Calculated properties

formation of H₃Si–SiH₂–F by insertion of SiH₂ into H₃Si–F; CCSD(T) at the basis limit; ΔE‡ for insertion 9.36 kJ mol⁻¹; reaction energy ΔE -213.66 kJ mol⁻¹
insertion of Sb(NH₂) into the H₃Si–SiH₃ bond; CCSD(T) at the basis limit; ΔE‡ for insertion 4.31 kJ mol⁻¹; reaction energy ΔE -180.54 kJ mol⁻¹; singlet-triplet energy gap ΔEST of the attacker -42.27 kJ mol⁻¹
insertion of SiCl₂ into the H₃Si–SiH₃ bond; CCSD(T) at the basis limit; ΔE‡ for insertion 77.99 kJ mol⁻¹; reaction energy ΔE -140.01 kJ mol⁻¹; singlet-triplet energy gap ΔEST of the attacker 229.32 kJ mol⁻¹
insertion of Al(SiH₃) into the H₃Si–OH bond; MP2 (Psi4, basis: jun-cc-pV(Q+d)Z); ΔE‡ for insertion -5.26 kJ mol⁻¹